Crystal & Space group & Case & Functional & Remark & Cleavage energy [J/m2] \\
\hline
NiSe & P$\bar{3}$m1, No. 164 & freestanding sheet, 4 layers thick & LDA & - & 0.30 \\
BiSb$_2$GaTe$_6$ & Cm, No. 8 & freestanding sheet, 3 layers thick & HSE06+D3 & - & 0.24 \\
SnZnS2 & Cm & sheet, 1 layer & r2SCAN+D3(BJ) & - & 0.40 \\
CdPSe$_2$S & C2/m, No. 12 & freestanding sheet, 1 layer thick & rVV10 & - & 0.33 \\
ordered InSe$_{0.75}$S$_{0.25}$ & P2/m, No. 10 & freestanding sheet, 2 layers thick & r2SCAN+D3(BJ) & - & 0.27 \\
ordered WS$_{1.5}$Se$_{0.5}$ & Pc, No. 7 & freestanding sheet, 2 layers thick & HSE06+D3 & - & 0.38 \\
SbSe$_2$ & R$\bar{3}$m, No. 166 & freestanding sheet, 4 layers thick & LDA & - & 0.30 \\
Sc$_2$PTe$_2$ & R$\bar{3}$m, No. 166 & freestanding sheet, 1 layer thick & rVV10 & - & 0.45 \\
Hf$_2$PSe$_2$ & R$\bar{3}$m, No. 166 & freestanding sheet, 3 layers thick & rVV10 & - & 0.48 \\
ScGeSe$_3$ & Cmc2$_1$, No. 36 & freestanding sheet, 1 layer thick & rVV10 & - & 0.37 \\
ordered In$_{0.5}$Ga$_{0.5}$Se & Pmm2, No. 25 & freestanding sheet, 2 layers thick & MACE-MPA-0+D3(BJ) (machine-learned potential) & - & 0.28 \\
alpha-TiCl$_3$ & - & freestanding sheet, 2 layers thick & r2SCAN+D3(BJ) & doubtful: the cells may be in different spin or electronic states, so their differences needn't come from the stated change & 0.08 \\